Calculated properties

crystal	symmetry	case	functional	remark	result
hexagonal MoTe<sub>2</sub>	-	germanium incorporated on the tellurium sublattice (Ge<sub>Te</sub>)	r2SCAN+rVV10	-	QTAIM charge of the Ge atom with the defect in the 0 charge state -0.07 e; QTAIM charge of the Ge atom with the defect in the -1 charge state -0.21 e
bixbyite In<sub>2</sub>O<sub>3</sub>	-	germanium incorporated on the indium sublattice (Ge<sub>In</sub>), on the 8a site with 6 O neighbours at a mean 2.18 Å	r2SCAN	-	QTAIM charge of the Ge atom with the defect in the +1 charge state 2.48 e
GaInZnO<sub>4</sub>	R3m	germanium incorporated on the indium sublattice (Ge<sub>In</sub>)	r2SCAN	-	QTAIM charge of the Ge atom with the defect in the +1 charge state 2.47 e
B-Nb<sub>2</sub>O<sub>5</sub>	C2/c	germanium incorporated on the niobium sublattice (Ge<sub>Nb</sub>)	r2SCAN	-	QTAIM charge of the Ge atom with the defect in the +1 charge state 2.57 e; QTAIM charge of the Ge atom with the defect in the 0 charge state 2.60 e; QTAIM charge of the Ge atom with the defect in the -1 charge state 2.58 e
cuprite (Cu<sub>2</sub>O)	-	germanium incorporated on the copper sublattice (Ge<sub>Cu</sub>)	r2SCAN	-	QTAIM charge of the Ge atom with the defect in the +1 charge state 0.90 e; QTAIM charge of the Ge atom with the defect in the -1 charge state 0.94 e
ferroelectric NbLiO<sub>3</sub>	-	germanium incorporated on the niobium sublattice (Ge<sub>Nb</sub>)	r2SCAN	-	QTAIM charge of the Ge atom with the defect in the +3 charge state 2.53 e; QTAIM charge of the Ge atom with the defect in the -1 charge state 2.55 e
LiNbO3-type TaLiO<sub>3</sub>	-	germanium incorporated on the lithium sublattice (Ge<sub>Li</sub>)	r2SCAN	-	QTAIM charge of the Ge atom with the defect in the +3 charge state 2.53 e; QTAIM charge of the Ge atom with the defect in the +1 charge state 1.40 e
Ge on S's site in free-standing monolayer 1T-SnS2	-	-	HSE06	the same atoms are lower as another defect; such sites, shapes and spins missed their lab check	net Bader charge of Ge in the -1 charge state -0.01 e; N_↑ − N_↓ (q = -2) 0.0 μ_B; d<sub>NN</sub>(Ge–Sn), q = -2 2.70 Å; net Bader charge of Ge in the -2 charge state 0.07 e